Simulation summary

When a free-standing 2D crystal of NbSeTe (cell parameters taken from MoSeTe) is calculated with DFT (PBE), the mean distance to the nearest neighbour is 2.651 Å, the height between the outermost atoms is 3.620 Å and the mean distance from the Nb site to its 6 nearest neighbours is 2.686 Å. We ran DFT (PBEsol) on Al4CuIr [P4/mmm] and found that its volume is 17 Å³/atom. We ran DFT (PBE) on NbZr [P21/m] and found that its volume is 20 Å³/atom. When ordered Sn0.125Ge0.125Si0.75 [P3m1] is calculated with GFN1-xTB (tight binding), the volume is 23 Å³/atom. When ordered Sc0.5Al0.5N [P4/mmm] (at 6 gigapascals) is calculated with DFT (PBE) (remark: without LO-TO splitting), the highest zone-center phonon frequency is 641 cm-1. When fluorite-type NiSi2 (uniaxial strain ∥ [001]: -1.2%) is calculated with DFT (PBE), the density of states within about 0.2 eV of the Fermi level is 0.302 states/eV per atom, the mean Fermi velocity is 6.841 10⁵ m/s, the energy relative to the unstrained cell is 0.505 meV/atom and the uniaxial stress, positive in tension is -0.999 GPa. We ran PBE+D3(BJ) on AlBNAs [R3m] and found that its volume is 12 Å³/atom. We ran DFT (PBE) on Re3B [Cmcm] (+3% uniaxial strain along [010]) and found that its longest distance from Re to its first shell of neighbours is 2.269 Å and its mean transverse strain is -0.940 %.